Simulation summary

Pd2Au3In2 (space group C2/m), (100) surface, 8.6 Å film
functional: MACE-MPA-0 (machine-learned potential)
surface energy: 1.00 J/m2

Cr$_2$SnTe$_4$ (space group I4$_1$/amd, No. 141), neutral point defect $\mathrm{Te_{Cr}}$, supercell size: 28 atoms
functional: r²SCAN
average outward displacement of the defect's nearest neighbors: 0.239 Å
maximum host-atom displacement Δr$_{max}$: 0.838 Å

copper metasilicate (CuSiO$_3$) (space group Pmma, No. 51)
functional: PBEsol+SOC
remark: not the ground state
maximum spin magnetic moment on a single atom: 0.634 μB
maximum absolute local orbital moment: 0.035 μB

sodium ozonide (NaO$_3$) (space group Imm2, No. 44), (110)-oriented surface, d$_{slab}$ = 13.4 Å
functional: HSE
WF: 4.85 eV

Mg2RhIn3 (space group Pmma)
functional: LDA
density of electronic states g(E) within roughly 0.4 eV on either side of the Fermi level: 0.349 states/eV per atom

InNbO$_3$, neutral point defect $\mathrm{In_{Nb}}$ in a sheet, supercell size: 30 atoms
functional: HISS
remark: doubtful
ionisation energy: 5.16 eV

MgLa2Ir3Ge4 (space group C222), Sb substituting for Ge (site 1 of 3), 1 in 12
functional: r²SCAN+SOC
remark: doubtful: it includes the strain energy of another functional's geometry
substitution energy E$_{sub}$: 0.42 eV

Cu$_2$Ni$_5$ (space group C2/m, No. 12)
functional: HSE
remark: doubtful: the run may have ended in a false, metastable or unconverged electronic or spin state
degree of spin polarisation around E$_F$: -16.75 %

RuV$_5$W$_4$, film, in (101) orientation,, approx. thickness: 9 Å, orientation: {510} (parent cubic basis), substitution: Cr for outermost V
functional: r²SCAN
magnetic moment: 0.07 μB per atom

montroydite (HgO) (space group Pnma), Co substituting for Hg, 1 in 16
functional: rVV10
substitution energy E$_{sub}$: -0.16 eV

F$_{10}$HPPb$_2$ (space group P$\bar{1}$, No. 2), point defect $\mathrm{Sb_{Pb}}$, on 1 of 4 sublattice sites
functional: MS0
remark: doubtful: it includes the strain energy of another functional's geometry
substitution energy E$_{sub}$: 2.63 eV

Au$_3$PtSc$_4$ (space group Pmmm, No. 47)
functional: SOGGA
density of electronic states g(E) within roughly 0.4 eV on either side of the Fermi level: 0.773 states/eV per atom